DFT results

Compound & Method & Remark & Hole barrier [eV] \\
\hline
P4/mmm NbIr(100) on I4/mmm Bi2O2Te(101), fit 3 & r2SCAN+rVV10 with HSE06 band edges & this method failed a lab check: a barrier's change between two metals on one substrate & 0.924 \\
AgTc on amorphous ZrO2 & r2SCAN with HSE06 band edges & a learned potential made the glass; doubtful & 3.85 \\
Co$_{3}$Ir gate on a-ZrO$_{2}$ & r2SCAN with HSE06 band edges & a learned potential made the glass; doubtful & 3.35 \\
GaNb on amorphous HfO2 & r2SCAN with HSE06 band edges & a learned potential made the glass; doubtful & 3.81 \\
NiTa gate on a-Al$_{2}$O$_{3}$ & r2SCAN with HSE06 band edges & a learned potential made the glass; doubtful & 4.39 \\
In on amorphous HfO2 & r2SCAN with HSE06 band edges & a learned potential made the glass; doubtful & 3.84 \\
Mg$_{3}$La gate on a-ZrO$_{2}$ & r2SCAN with HSE06 band edges & a learned potential made the glass; doubtful & 4.35 \\
V$_{3}$Ni gate on a-ZrO$_{2}$ & r2SCAN with HSE06 band edges & a learned potential made the glass; doubtful & 3.86 \\
a-Si$_{0.8}$Zn$_{0.2}$O$_{1.8}$/4H-SiC & r2SCAN with hybrid band edges & a learned potential made the glass & 3.02 \\
Ta$_{3}$W gate on a-SiO$_{2}$ & r2SCAN with HSE06 band edges & a learned potential made the glass; doubtful & 5.09 \\
Ti$_{3}$Ag gate on a-ZrO$_{2}$ & r2SCAN with HSE06 band edges & a learned potential made the glass; doubtful & 4.19 \\
monolayer PbI2 on NbN(100) & r2SCAN+rVV10 with HSE06 band edges & the sheet didn't stay whole; this method failed a lab check: a barrier's change between two contacts, against spectra & 2.38 \\